TlCr₅Se₈ in No. 12 by OFR2 => theoretical Eg (direct) 0.80 eV